First-principles data

a C dangling bond (backed by three Si) with added F near the interface of SiO2 on the polar faces of 4H-SiC (model 3), 0.9 Å into the 4H-SiC from interface 2, the C face, (000-1), of 4H-SiC against SiO2 | HSE06 (remark: one site in one model; the site was built around H, so may be tight; a lower structure may be missing; a nearby site is lower; a lower state of another sort isn't counted; includes a wider rearrangement of the stack; not checked against measurements) | binding energy (positive if bound) relative to interstitial F 7.1 Å into the 4H-SiC (Fermi level at the CBM of 4H-SiC) 1.60 eV